[transition-state theory on r2SCAN+rVV10] amorphous HfO2 with 6.7 OH per nm², reaction [C6H6N]* + Ru(tmm)(CO)3 → [C6H6N]Ru(tmm)(CO)2* + CO (Ru(tmm)(CO)3 = tricarbonyl(trimethylenemethane)ruthenium) at a full inhibitor layer of aniline (bound by aniline + OH* → C6H6N* + H2O; 4.2 per nm²), less one molecule per cell,, 1.19 nm² cell, gas at 10 Pa (remark: not checked against measurements; from a constrained structure, not a true saddle; one patch of a glass that a learned potential made; with estimated vibrations): log10 of the net rate per site in s⁻¹, ignoring competing reactions (150 °C) = -24.4, log10 of the net rate per site in s⁻¹, ignoring competing reactions (250 °C) = -19.8, log10 of the net rate per site in s⁻¹, ignoring competing reactions (350 °C) = -16.7
[r²SCAN] zinc-blende GaAs (space group F-43m), vacancy of As, charge +1, atom: Ga with 3 As at 2.50 to 2.60 Å and 1 Ga at 3.01 Å, 2.0 Å from the defect (remark: the vacancy's electrons may be shared out unevenly): Bader charge of Ga (ground state) = 0.43 e, change in the Bader charge of Ga (from the perfect crystal) = -0.24 e
[optB88-vdW on rev-vdW-DF2 geometries] bare TiN(100), ordered monolayer of the amine C18H39N (R-NH2 → RNH2*, R = octadecyl), 3.2 molecules per nm², 2 per cell (remark: not checked against measurements; noisy by about 0.05 eV): work function of the uncoated surface = 3.20 eV
[RPBE] isolated Cu adatom on Co(0001) with 25% Pt in the top layer (remark: not checked against measurements; the added element's arrangement is assumed): hopping diffusion barrier in the easiest direction = 0.136 eV
[r2SCAN-D4/SMD//B3LYP-D4] Si–Si bond rupture in aqueous medium with HF as the etching species (silicon represented by the cluster Si(SiH3)3–SiH3), 3 additional explicit water molecules, 1 M etchant, associative mechanism (remark: this method missed its lab check): Gibbs energy of the reactant complex relative to the separated reactants (25 °C) = 32.3 kJ/mol, Gibbs energy of the first transition state relative to the separated reactants (Si-F forms, 25 °C) = 132.1 kJ/mol, Gibbs energy of the intermediate relative to the separated reactants (adduct, 25 °C) = 108.5 kJ/mol, Gibbs energy of the second transition state relative to the separated reactants (Si-Si breaks and 2 H transfers, 25 °C) = 146.5 kJ/mol, Gibbs energy of the product complex relative to the separated reactants (25 °C) = -4.5 kJ/mol
[HSE06] chlorine ad-atom on a single freestanding sheet of 2H-phase MoS2 (remark: such values missed their lab check): transition level above valence band (+1/0) = 0.55 eV, transition level below conduction band (+1/0) = 1.67 eV, transition level relative to the vacuum level (+1/0) = -5.83 eV, transition level above valence band (0/-1) = 1.49 eV, transition level below conduction band (0/-1) = 0.73 eV, transition level relative to the vacuum level (0/-1) = -4.88 eV
[r²SCAN] amorphous-phase InGaZnO4, Zn atom (bonded to 4 O; 3.31 Å from the defect) at an O vacancy holding one H (charge -1; as H on metal; the missing O was bonded to 1 In, 1 Ga and 1 Zn; nearest metals Ga at 1.4 Å, In at 1.7 Å, Zn at 2.2 Å, Zn at 3.3 Å and In at 3.5 Å) (remark: not checked against measurements; a learned potential made the glass; metals trap two of the electrons, and in HSE06 such forms are almost never as stable as charge +1; without the cell's charged background, about 0.2 eV higher per unit of positive charge; with the core hole its sign may differ): initial-state Zn 1s binding-energy shift (relative to its element's mean in the defect-free film) = 0.35 eV, initial-state Zn 1s binding-energy shift (relative to the same atom without the defect) = 0.27 eV
[HSE06 on r2SCAN+rVV10 geometries] freestanding Hf0.5Zr0.5O2 membrane with (001) faces and 6 cation layers, derived from the polar oIII polymorph (Pca2_1), polar axis c, Hf and Zr in alternate planes, at -1.5% biaxial strain, with 1 × (OH⁻ added on the positive face and H⁺ added on the negative face) per 26 Å² cell (remark: not checked against measurements): surface energy (mean of both faces, relative to the equally strained crystal and free H2O at 0 K) = 1.22 J/m², energy relative to the bulk monoclinic (P21/c) phase without strain and free H2O at 0 K = 415.7 meV per cation, energy of the equally strained crystal that it was cut from relative to the bulk monoclinic (P21/c) phase without strain = 89.3 meV per cation
[r2SCAN+rVV10//rev-vdW-DF2] SiHOCH(CH2N(CH3)2)(CH3) adsorbed on Ni/Si-terminated NiSi(010) (axes b < a < c) (remark: the same calculation in rev-vdW-DF2 missed its lab check): formation energy (against CH4(g), NH3(g), H2O(g), SiH4(g) and H2(g)) = 2.11 eV
[RPBE + transition-state theory with r2SCAN vibrations] Lu surface vacancy on CrB-structured LuSi(010) with Lu termination, non-reconstructed surface, lowest-γ termination (remark: the same calculation in r2SCAN missed its lab check on pure metals' adatoms; uses lower magnetic states in which it wasn't relaxed; this ideal face wouldn't be stable in equilibrium): log10 of the defect's own diffusion coefficient in cm²/s at 300 °C (across [001]) = -25.5, log10 of the surface mass-transport diffusivity δD in cm³/s at 100 °C (across [001], stoichiometric crystal) = -50.4, log10 of the surface mass-transport diffusivity δD in cm³/s at 300 °C (across [001], stoichiometric crystal) = -36.0, log10 of the surface mass-transport diffusivity δD in cm³/s at 400 °C (across [001], stoichiometric crystal) = -32.0
[r2SCAN-D4//ωB97X-D3(BJ)] electron-induced heterolytic dissociation WOF4(AsH3) → WOF4⁻ + AsH3⁺ in the gas phase (remark: not checked against measurements): thermochemical threshold energy at 0 K = 8.00 eV
[r²SCAN] TiN(001)–amorphous HfO2–TiN(001) junction with O added at an areal density of 5.2 nm⁻², added N atom (bonded to 1 Ti at 1.74 Å and 2 Hf at 2.14 to 2.75 Å; 2.1 Å into the amorphous HfO2 from the electrode's outer plane) at N on O's site (2.1 Å into the amorphous HfO2 from the electrode's outer plane) in a stack (remark: one small model of the interface; the stack has a lower, rebuilt form): Bader charge of N (ground state) = -1.41 e, gain of electrons on the atom with a core hole (in the bands within about 1 eV of the Fermi level) = 0.00
[r²SCAN] an extra Sn atom in amorphous AlN, charge +1, mean over cells (remark: a learned potential made the glass): Bader charge of Sn (at the start of migration) = 0.44 e, net spin moment (at the start of migration) = 1 μB, distance from Sn to its nearest atom (at the start of migration) = 2.12 Å, strain energy of the glass (at the start of migration) = 3.09 eV
[r2SCAN+rVV10] amorphous Si3N4 with 4.3 NH2 and 4.3 NH per nm², etch step (*N)3Si(NH2) + HF(g) → (*N)3SiF + NH3(g) (HF replacing NH2), at the Si that starts bonded to N at 1.73, N at 1.73, N at 1.79 and N at 1.79 Å, whose 1.73 Å bond breaks, 1.16 nm² cell (remark: one patch of a glass that a learned potential made; one site of one small amorphous model; the surface is metastable, as it has a lower form): highest occupied level of the slab (before the step, relative to vacuum) = -4.52 eV, lowest unoccupied level of the slab (before the step, relative to vacuum) = -0.78 eV
[ωB97X-D3(BJ)] gaseous AuMe(CO), name: carbonyl(methyl)gold: zero-point energy = 1.190 eV, lowest harmonic wavenumber = 89 cm-1, highest harmonic wavenumber = 3129 cm-1
[PBEsol + Landauer transport] interstitial F at the Σ3 (112)[1-10] symmetric tilt grain boundary in CsCl-type NiAl, 1.24 solute atoms per nm² (remark: the same calculation in r2SCAN missed its lab check on pure metals' clean boundaries; may not be converged): specific resistance added to the clean boundary's = 0.128 fΩ m², specific resistance = 0.408 fΩ m², mean electron reflection probability = 30.0 %, Landauer conductance per area = 0.7353 ×10¹⁵ S/m²
[ωB97M-V/SMD//B3LYP-D4] formation of Si(OH)3(OP(O)(OH)2) and SiH3(NH2) from H3PO4 and Si(OH)3(NHSiH3) in water, purely implicit solvation in pure water, undissociated molecules at 1 M (remark: checked against only a few measurements): Gibbs energy of reaction at 25 °C = -30.0 kJ/mol, electronic energy of reaction = -33.7 kJ/mol
[r2SCAN+rVV10] H-terminated Si(001)-(2×1), band of the Ge-H stretch of GeH bonded to Ge and two Si (2 modes per cell) at the reacting site after the step H* + H* → H2(g) (with one atom from each of two neighbouring top atoms that aren't dimerised (GeH-H and GeH-H); each site atom also has an outer H), lateral cell size 2.4 nm² (remark: the product may have lower forms): harmonic wavenumber (intensity-weighted mean) = 2074 cm-1, anharmonic wavenumber (Morse estimate) = 1993 cm-1, harmonic wavenumber with D in place of H = 1476 cm-1
[optB88-vdW//rev-vdW-DF2] CH3I adsorbed at the (011) face of PtSi with Si termination (axis convention b < a < c) (remark: the same calculation in rev-vdW-DF2 missed its lab check on binding energies): harmonic free energy of adsorption at 10 Pa (200 °C) = 0.52 eV, harmonic free energy of adsorption at 10 Pa (300 °C) = 0.73 eV, harmonic free energy of adsorption at 10 Pa (400 °C) = 0.94 eV
[ωB97M-V//ωB97X-D3(BJ)] gas-phase dissociative ionization e⁻ + Ru(EtCp)(CO) → Ru(CO) + EtCp⁺ + 2 e⁻ (remark: not checked against measurements; a ground state's spin is unsure): thermochemical threshold energy at 0 K = 11.51 eV
[r2SCAN+rVV10] amorphous Al2O3 surface with 7.2 F atoms per nm², reaction MoOCl4 → MoOCl3* + Cl*, lateral cell area: 1.11 nm² (remark: this method missed its lab check on barriers; one patch of a glass that a learned potential made; the slab has a lower form): transition-state energy (relative to the separated reactants) = -0.78 eV
[PBEsol on r2SCAN+rVV10 geometries] a shorted capacitor of tetragonal (P4mm) PbTiO3 (001) between Pt(001) electrodes, 17 cation planes thick, ending in PbO, at -1% biaxial strain, fcc Pt strained to fit the film, abrupt single-domain model (remark: the same calculation in r2SCAN+rVV10 missed its lab check; includes any change in the interface's bonding): change in the electron barrier on polarization switching (pointing away from the electrode minus toward it) = 0.38 eV
[B2GP-PLYP-D3(BJ)//ωB97X-D3(BJ)] EI fragmentation Cr(CO)2 + e⁻ → [CO]⁺ + Cr(CO) + 2e⁻ (gas phase) (remark: not checked against measurements): thermochemical threshold energy at 0 K = 14.46 eV
[r2SCAN-D4//ωB97X-D3(BJ)] reactant complex of the gas-phase protolysis MoOCl4 + HN(CH3)2 → MoO(N(CH3)2)Cl3 + HCl, spin singlet (remark: not checked against measurements): enthalpy at 298 K relative to the separated reactants = -88.9 kJ/mol